DFT results

[r²SCAN+rVV10] BaMg₅Sb₄ in P3̄m1, #164: bulk modulus K = 44 GPa
[r²SCAN] Hg₂Nb₂O₇ in Fd3̄m, #227: bulk modulus K = 168 GPa
[r²SCAN] NbV₂B₄ in Immm, #71: bulk modulus K = 291 GPa
[r²SCAN] Sc2Nb3Ge3 in Amm2: bulk modulus K = 140 GPa